DFT results

Within HSE06 hybrid DFT, Cs3Cu8Se6 [C2/m] (r2SCAN structure, axes b < c < a) is found to have a Fermi velocity averaged over the Fermi surface of 3.18 ×10⁵ m/s. Within LAK, Pt₅HgP [P4/mmm] (r2SCAN structure) is found to have a Fermi velocity averaged over the Fermi surface of 6.50 ×10⁵ m/s. Within r2SCAN + SOC, orthorhombic tantalum nickel selenide (r2SCAN structure, axes a < b < c) (remark: without dispersion, so weakly bound layers or chains may lie too far apart) is found to have a Fermi velocity averaged over the Fermi surface of 2.51 ×10⁵ m/s. Within GGA-PBEsol, Pd13Ga5 [C2/m] (r2SCAN structure, axes b < c < a) is found to have a Fermi velocity averaged over the Fermi surface of 5.50 ×10⁵ m/s. Ca₄In₂N [I4₁/amd] (r2SCAN structure) was studied in GGA-PBEsol, where its Fermi velocity averaged over the Fermi surface equals 4.42 ×10⁵ m/s. Within r2SCAN + SOC, MoCoB [Pnma] (r2SCAN structure, axes b < a < c) is found to have a Fermi velocity averaged over the Fermi surface of 2.66 ×10⁵ m/s. PdAl [P2₁3] (r2SCAN structure) was studied in r2SCAN meta-GGA, where its Fermi velocity averaged over the Fermi surface equals 6.69 ×10⁵ m/s. Within r2SCAN + SOC, D019 Al₃Y (r2SCAN structure) is found to have a Fermi velocity averaged over the Fermi surface of 7.09 ×10⁵ m/s.